First-principles data

1. In₂P₄S₁₂Sr (space group P2): r²SCAN+rVV10 energy of formation -0.66 eV/atom
2. BiCo₂V (space group I4/mmm): DFT (r2SCAN) largest atomic moment 1.46 μB, magnetisation 0.00 T, size of the spin polarisation at Fermi level 0.00 %, lead of parallel spins over the best other order -42 meV per magnetic atom
3. Ba₂O₆WZr (space group Fm-3m): DFT (r2SCAN) energy of formation -3.08 eV/atom
4. CoMnTi(110) (space group Cmcm): DFT (r2SCAN) surface energy 2.24 J/m2
5. AlCd₂CuTe₄ (space group I-42m): DFT (r2SCAN) bulk modulus 47 GPa
6. CsCu3Co4Mn2O12 (space group P-1): r²SCAN+U shear modulus 39 GPa, Young's modulus 103 GPa
7. AgAlCd₂S₄ (space group I-42m): G0W0 from r²SCAN (with r²SCAN's spin-orbit coupling added) calculated excess of the least direct gap over the band gap by G0W0 with spin-orbit coupling 0.03 eV
8. hafnium mononitride (space group P6₃/mmc): DFT-PBEsol bulk modulus 275 GPa; vs lab value: HfN (rock salt, Fm-3m): bulk modulus 306 GPa (from single-crystal elastic constants)